product complex of the gas-phase reaction Si(OCH3)3(CH2CH2CH3) + Si(NH2)4 → Si(NH2)3(NHSi(OCH3)2(CH2CH2CH3)) + CH3OH, singlet; second reactant: a molecular model of an amino group; surface modeled: silicon nitride; ωB97X-D3(BJ); Si-O distance (bond that the reaction breaks): 5.56 Å; Si-O Mayer bond order (bond that the reaction breaks): 0.00; H-N distance (bond that the reaction breaks): 3.38 Å; H-N Mayer bond order (bond that the reaction breaks): 0.00; Si-N distance (bond that the reaction forms): 1.71 Å; Si-N Mayer bond order (bond that the reaction forms): 1.17
InAs (F-43m), in tension along [110], other stresses relaxed; r2SCAN; Young's modulus (at small strain): 78 GPa
cyclo-C(CH)CHCHCHCH_ads at the Ir(111) surface; r2SCAN+rVV10//rev-vdW-DF2 (remark: the same calculation in rev-vdW-DF2 missed its lab check); formation energy (against CH4(g) and H2(g)): 5.70 eV
Si(100)-(2×1), with one H on each dimer atom, carrying the product of Si-H* + RuCpEt(CO)2 → Si-RuEt(CO)2* + CpH, H2 adsorbed, 1.18 nm² cell; optB88-vdW//r2SCAN+rVV10 (remark: not checked against measurements; includes a rearrangement of the surface); molecular adsorption energy (negative if bound): -0.69 eV
Mg2Tl (P-62m); r2SCAN; lattice constant a: 8.167 Å; lattice constant c: 3.585 Å; vs expt.: a = 8.083, c = 3.68 Å (Fe2P type, powder, Guinier X-ray diffraction)
α-GaN, complex formed by Fe incorporated on the Ga sublattice and a H interstitial, charge 0, Cs symmetry; HSE06 at r2SCAN's lattice; bond length H-N (at the defect): 1.018 Å
Sc-substituted anatase TiO2 with 2 Sc on the Ti sublattice and 1 vacancy on the O sublattice per 8 f.u., lowest arrangement found, stress-free; r2SCAN+rVV10 (remark: this method missed its lab check; the anatase cell is probably only metastable; the anatase cell is partly reconstructed; these methods wrongly put other TiO2 phases below rutile); energy relative to the rutile phase: -35.4 meV per formula unit
hydroxylated monoclinic HfO2(-111) slab carrying 2.3 bridging and 2.3 terminal OH groups per square nanometer, band of the O-H stretch of weakly hydrogen-bonded OH bonded to two Hf (one mode per cell) at the reacting site after the step O-H* + HfI4 → O-HfI3* + HI, 1.3 nm² cell; rev-vdW-DF2 (remark: not checked against measurements; the product may have lower forms); infrared intensity (per cell, field normal to the surface): 1.7 km/mol